{"compound": "lithium iodide", "space_group": "Fm-3m", "method": "evGW0@r2SCAN", "computed band gap [eV]": 6.38, "expt.": "band gap = 6.1 eV (NaCl structure)"}
{"compound": "PbClBr", "space_group": "Pnma", "method": "HSEsol", "computed band gap [eV]": 4.25}
{"compound": "BaSrGeS4", "space_group": "P21/m", "method": "M11", "computed band gap [eV]": 8.09}
{"compound": "ordered Mg₀.₈Zn₀.₂Se (11-20)", "space_group": "R3m", "system": "6.2 Å film", "method": "LDA", "computed band gap [eV]": 2.46}
{"compound": "ordered Ba₀.₂₅Sr₀.₇₅S (110)", "space_group": "P4/mmm", "system": "12.2 Å film", "method": "HISS", "computed band gap [eV]": 3.72}
{"compound": "Ti₃Nb₂C₄", "space_group": "C2/m", "method": "HISS", "computed band gap [eV]": 0.00}
{"compound": "Ba₄Rh₂AgAuN₂", "space_group": "I4/mmm", "method": "r2SCAN", "computed band gap [eV]": 0.00}
{"compound": "Pb3Sn2S2Se3", "space_group": "R3m", "method": "HSE06", "computed band gap [eV]": 0.34}
{"compound": "Ti3Cu4Al2", "space_group": "P-3m1", "system": "(11-20) surface, 8.5 Å film", "method": "r2SCAN", "computed band gap [eV]": 0.00}
{"compound": "Sc₃Ru₂Cu", "space_group": "P4/mmm", "method": "HSE06", "computed band gap [eV]": 0.00}
{"compound": "ordered In₀.₆Ga₀.₄P (100)", "space_group": "C2", "system": "4.5 Å film", "method": "PBEsol", "computed band gap [eV]": 0.00}
{"compound": "Ag₂SiTe₃", "space_group": "Cm", "method": "HSE06", "computed band gap [eV]": 0.00}
{"compound": "Ta₄In (100)", "space_group": "C2/m", "system": "13.5 Å film", "method": "HSE06", "computed band gap [eV]": 0.00}
{"compound": "Ga₅N₃As₂", "space_group": "C2", "method": "HSE06", "computed band gap [eV]": 1.44}
{"compound": "ReWCr₁₀", "space_group": "P-1", "method": "HSE06", "computed band gap [eV]": 0.00}
{"compound": "Li4Be2SnGe", "space_group": "P-4m2", "method": "HSE06", "computed band gap [eV]": 0.35}